First-principles data

At the GGA-PBEsol level, a neutral Ru interstitial in Zr2RuGe2 (space group P4/mbm) (30-atom cell) shows a N(E) within ~0.4 eV of E_F of 0.479 states/eV per atom.
According to GGA-PBEsol, a (110) thin film of WIr2Ga (around 10 angstroms thick, outermost gallium swapped out for tin) has a WF of 4.52 eV.
At the r²SCAN level, SnGe2(001) (space group I4_1/amd, #141) (H-capped slab of thickness 13.5 Å) shows an electron affinity (EA) of 4.10 eV.
According to MS-B86bl, Ta4FeCu (space group P4/mcc, #124) has a N(E) within ~0.4 eV of E_F of 1.072 states/eV per atom.